Simulation summary

Crystal  Symmetry  System  Method  Calculated electronic band gap [eV]
tetragonal CdZnO2  P4/mmm  (110) face, 6.8 Å thick film  PW91  0.00
tetragonal Pb4TeSSe2  P4mm  (110) face, 6.1 Å thick film  PBE  1.05